Formula; Space group; Case; Method; Remark; Result
surface-hydroxylated m-HfO2(-111) (2.3 OH_t and 2.3 OH_br per nm²); -; "Cl atom (in Cl3Hf; bonded to Hf, and to Hf of the surface; one of 2 alike) of reacted HfCl4 (split into Cl3Hf (on Hf and O) and Cl (on Hf)), coverage 0.76 per nm²"; r2SCAN on r2SCAN+rVV10 geometries; other products may be lower; "Bader charge of Cl (ground state) -0.67 e; Bader charge of Cl (with the core hole, counting its charge) 0.04 e; adsorbate's gain of Bader electrons with the core hole (which overstates the charge transfer) 0.23; range of the initial-state Cl 2p3/2 shifts over the like atoms (highest less lowest) 0.20 eV"
polar orthorhombic HfO2 (space group 29) with cation-site In at 6.25% and compensating O vacancies on 1.56% of the O sublattice; -; stress-free, one quasi-random Hf30In2O63 cell; hybrid DFT (HSE06); not checked against measurements; "lattice constant a 5.246 Å; lattice constant b 5.043 Å; lattice constant c 5.079 Å"
clean (0001) face of Al2O3 in the alpha phase; -; "C atom (in C3H9OSi; bonded to 3 H and O) of reacted SiMe3(OMe) (split into C3H9OSi (on Al and O) and CH3 (on Al)), coverage 0.73 per nm²"; HSE06 ΔSCF on r2SCAN+rVV10 geometries; "its lab check passed, but had no case like this; other products may be lower"; core-level C 1s binding energy (from the vacuum level of the adsorbate-free surface, calibrated to one measured line) 292.28 eV
atomic I adsorbed on Si-terminated C54-TiSi2(111); -; -; rev-vdW-DF2; this method missed its lab check on binding energies; "harmonic free energy of adsorption at 10 Pa (200 °C) -1.48 eV; harmonic free energy of adsorption at 10 Pa (300 °C) -1.28 eV; harmonic free energy of adsorption at 10 Pa (400 °C) -1.08 eV"
C dangling bond back-bonded to three Si atoms near the interface of SiO2 on the polar (0001) and (000-1) faces of 4H-SiC; -; 0.8 Å into the 4H-SiC from interface 2, the C face, (000-1), of 4H-SiC against SiO2, total charge 0, reaction: C-H → bare C + H on a nearby anion; r2SCAN + harmonic transition-state theory; "one path at one site in one model; only H's modes are counted, with one too many at the saddle; no tunnelling; the same calculation in HSE06 missed its lab check"; "kinetic isotope effect on the forward rate, hydrogen over deuterium (at 125 °C) 0.8; kinetic isotope effect on the forward rate, hydrogen over deuterium (at 400 °C) 0.9; kinetic isotope effect on the reverse rate, hydrogen over deuterium (at 125 °C) 0.6; kinetic isotope effect on the reverse rate, hydrogen over deuterium (at 400 °C) 0.7"
isolated neutral Mg–K atom pair; -; lowest electronic state found, relative to the separate atoms; scalar-relativistic CCSD(T); not checked against measurements; "interaction energy (0.125 Å apart) 11418.0 eV; interaction energy (0.15 Å apart) 8347.7 eV; interaction energy (0.2 Å apart) 4832.5 eV; interaction energy (0.25 Å apart) 3035.4 eV; interaction energy (0.3 Å apart) 2048.8 eV; interaction energy (0.35 Å apart) 1471.9 eV"
rutile TiO2 supercell (8 formula units) containing 1 interstitial H plus 1 Y substituting for Ti; -; lowest arrangement found, stress-free, space group P1; r2SCAN+rVV10; not checked against measurements; "effective coordination number of Y 6; largest displacement of Y from its ideal site 0.08 Å; largest displacement of O from its ideal site 0.32 Å; mean bond length of H 0.978 Å; shortest bond of H 0.978 Å; effective coordination number of H 1"
w-Al0.75Sc0.25N with 6.25% O on the anion sublattice and 2.08% compensating vacancies on the cation sublattice; -; (0001) film at -3% biaxial strain, one quasi-random Al35Sc12N45O3 cell; r2SCAN+rVV10; -; "effective coordination number of O 2.8; mean bond length of O 1.860 Å"
polar orthorhombic ZrO2 (space group 29) with cation-site Ba at 3.12% and compensating O vacancies on 1.56% of the O sublattice; -; (111) film at -1% biaxial strain, one quasi-random Zr31BaO63 cell, uniform polarization reversal through the tetragonal structure; r2SCAN+rVV10; "not checked against measurements; the tetragonal structure is distorted; the reversed state isn't stable"; barrier to reach the tetragonal phase 39.4 meV per formula unit
HfSiO4; I41/amd; Al on Si's site, net spin 2 μB at charge +1 and 1 μB at charge 0; DD-r2SCAN; "the same atoms are lower as another defect; such values missed their lab check"; "effective phonon energy (charge +1, along the +1/0 configuration coordinate) 29 meV; relaxation energy (charge 0, from the geometry of charge +1) 1.30 eV; Huang Rhys factor (charge 0, from the geometry of charge +1) 33; effective phonon energy (charge 0, along the +1/0 configuration coordinate) 33 meV"
amorphous Ga-Zn oxide (Ga:Zn = 1:1); -; "O atom (neighbours Ga at 1.82 Å (which has 3 O), Ga at 1.86 Å (4 O), Zn at 2.00 Å (4 O); 2.88 Å from the defect) at an O vacancy holding one H (charge 0; as H on metal; the missing O was bonded to 1 Ga and 2 Zn; nearest metals Zn at 1.5 Å, Zn at 2.1 Å, Ga at 2.7 Å, Ga at 3.0 Å and Ga at 3.4 Å)"; DFT (r2SCAN); "not checked against measurements; a learned potential made the glass; this form is never the stable one in HSE06"; "isotropic ¹⁷O hyperfine coupling -49.1 MHz; principal ¹⁷O hyperfine value (smallest in size) -32.8 MHz; principal ¹⁷O hyperfine value (middle in size) -33.0 MHz; principal ¹⁷O hyperfine value (largest in size) -81.6 MHz"
an interstitial O2 molecule in amorphous In-Ga-Zn oxide (In:Ga:Zn = 3:1:1); -; at a site beside a void where it rests at charge 0 as a triplet O2 molecule, with O bonded to no metal, and O bonded to no metal, Fermi level at the conduction band minimum, against O2 gas; DD-PBE0; "a learned potential made the glass; not checked against measurements, and a related check on crystals missed; without dispersion; one site in one model"; formation energy (charge -2) -0.16 eV
the reaction C2H5* → CH3* + CH2* on Rh(111); -; -; harmonic transition-state theory on RPBE//rev-vdW-DF2; -; "log10 of the forward rate constant in s⁻¹ (200 °C) 1.0; log10 of the forward rate constant in s⁻¹ (300 °C) 3.1; log10 of the forward rate constant in s⁻¹ (400 °C) 4.5; log10 of the backward rate constant in s⁻¹ (300 °C, per site at unit coverages) 5.7"
reaction GeI3(g) → GeI2(g) + I(g); -; -; PBE0-D3(BJ)//ωB97X-D3(BJ); not checked against measurements; bond dissociation energy at 0 K 1.21 eV
wurtzite AlN; -; interstitial O (O_i), charge 0, Cs symmetry, atom: the defect's O, with 1 N and 2 Al as neighbours; DFT (r2SCAN); -; "single-atom (Einstein) wavenumber (stiffest axis, with all other atoms held) 870 cm-1; single-atom (Einstein) wavenumber (middle axis, with all other atoms held) 568 cm-1; single-atom (Einstein) wavenumber (softest axis, with all other atoms held) 232 cm-1"
NiSi; Pnma, No. 62; Mg diffusion via vacancies, on Si's site, paired with a vacancy of Si, axes b < a < c; optB86b-vdW on r2SCAN geometries; not checked against measurements; solute-vacancy binding energy (positive if they attract) 0.00 eV
the gas-phase protolysis MoOCl4 + HN(CH3)2 → MoO(N(CH3)2)Cl3 + HCl; -; -; ωB97M-V//ωB97X-D3(BJ); this method missed its lab check on transition metals' reaction enthalpies; "reaction enthalpy at 298 K -49.3 kJ/mol; Gibbs energy of reaction at 100 °C and 1 bar -45.2 kJ/mol; Gibbs energy of reaction at 200 °C and 1 bar -43.7 kJ/mol; Gibbs energy of reaction at 300 °C and 1 bar -42.3 kJ/mol; Gibbs energy of reaction at 400 °C and 1 bar -40.9 kJ/mol"
In-Ga-Zn oxide (amorphous, 3:1:2 metal atomic ratio); -; In atom (bonded to 5 O at 2.04 to 2.26 Å), defect-free, quenched sample 6; HSE06 on r2SCAN geometries; "such values missed their lab check, which had only other elements; a learned potential made the glass"; quadrupole coupling C_Q of ¹¹⁵In 172 MHz
bare (110)-oriented molybdenum surface; -; ordered monolayer of the amine C4H11N (R-NH2 → RNH2*, R = butyl), 3.58 molecules per nm², 1 per cell; r2SCAN+rVV10 on rev-vdW-DF2 geometries; not checked against measurements; "reaction energy per molecule (from the uncoated surface and the gas, negative if favourable) -1.47 eV; work function of the uncoated surface 4.76 eV"
V2H; I41/amd; r2SCAN structure; r2SCAN + Boltzmann transport with a constant mean free path; not checked against measurements; "transverse orbital magnetoresistance Δρ/ρ (averaged over three axes, with field times mean free path at 100 T nm) 1.6 %; transverse orbital magnetoresistance Δρ/ρ (averaged over three axes, with field times mean free path at 1000 T nm) 39 %; longitudinal orbital magnetoresistance Δρ/ρ (averaged over three axes, with field times mean free path at 100 T nm) 0.78 %; longitudinal orbital magnetoresistance Δρ/ρ (averaged over three axes, with field times mean free path at 1000 T nm) 13 %"
gaseous RuF2Cl2; -; name: dichlorodifluororuthenium; binary-encounter-Bethe (BEB) theory on Hartree-Fock orbitals with an ωB97M-V threshold; "not checked against measurements; Hartree-Fock's electronic state may differ from DFT's; a ground state's spin is unsure"; "peak total electron-impact ionization cross section 11.2 Å²; electron energy at the peak of the ionization cross section 92 eV"
an O vacancy near the interface of amorphous Al2O3 on amorphous InGa3Zn2O8; -; 5.0 Å into the amorphous InGa3Zn2O8 from interface 2, at a site bonded to 2 Ga + 2 Zn; HISS; "one site in one model; one charge is only metastable; the glass itself may hold the carrier; not converged with the cell's size; a lower structure may be missing; the same calculation in HSE06 missed its lab check"; transition level above valence band of amorphous InGa3Zn2O8 (+2/+1) 4.31 eV
loss of one H atom from adsorbed CH3NH to the surface, forming CH2NH* and H*, on Si-terminated Mo3Si(110); -; -; harmonic transition-state theory on rev-vdW-DF2; this method missed its lab check on barriers; "log10 of the forward rate constant in s⁻¹ (200 °C) 2.6; log10 of the forward rate constant in s⁻¹ (300 °C) 4.4; log10 of the forward rate constant in s⁻¹ (400 °C) 5.6; log10 of the backward rate constant in s⁻¹ (300 °C, per site at unit coverages) 9.7"
a shorted capacitor of polar (Pca21) Hf0.5Zr0.5O2 (001) between Ti-ended TiN(111) electrodes; -; 8 cation planes thick, ordered alloy, rock-salt TiN strained to fit the film, abrupt single-domain model, polarization counted from cubic fluorite, with 1/2 O removed for each outermost cation at its top interface, polarized away from the top interface; r2SCAN+rVV10; "not checked against measurements; the film became distorted at an interface"; out-of-plane electric field in the film (negative if it opposes the polarization) -3.0 MV/cm